With hybrid DFT (HSE06), we obtain for the Cd-Fe pair (CdGa–FeGa) in GaN (charge 0, spin 2, about C1 symmetry, nucleus: Ga with 4 N at 1.93 to 1.97 Å, 3.19 Å from the atom with the most spin) (remark: the isotropic part lacks core polarization) a smallest-magnitude principal value of the ⁶⁹Ga hyperfine tensor of 11.5 MHz, a middle principal value of A(⁶⁹Ga) by magnitude of 12.2 MHz and a gallium-69 hyperfine parameter along the principal axis of strongest coupling of 15.9 MHz. With hybrid DFT (HSE06), we obtain for N on P's site next to a vacancy of Ga in zinc-blende GaP (space group F-43m) (charge -2, spin 1/2, about C1 symmetry, nucleus: Ga with 4 P at 2.37 to 2.41 Å, 5.58 Å from the atom with the most spin) (remark: the isotropic part lacks core polarization) a smallest-magnitude principal value of the ⁶⁹Ga hyperfine tensor of 32.6 MHz, a middle principal value of A(⁶⁹Ga) by magnitude of 35.2 MHz and a gallium-69 hyperfine parameter along the principal axis of strongest coupling of 60.7 MHz. Calculations on the In-vacancy pair (InGa–VGa) in beta-Ga2O3 (charge -2, spin 1/2, on the Ga site with 4 O at a mean 1.84 Å and the Ga site with 6 O at a mean 2.00 Å, about Cs symmetry, nucleus: Ga with 6 O at 1.87 to 2.19 Å, part of the defect, 6.53 Å from the atom with the most spin) with hybrid DFT (HSE06) (remark: the isotropic part lacks core polarization) yield a smallest-magnitude principal value of the ⁶⁹Ga hyperfine tensor of -0.45 MHz, a middle principal value of A(⁶⁹Ga) by magnitude of -0.65 MHz and a gallium-69 hyperfine parameter along the principal axis of strongest coupling of -0.70 MHz.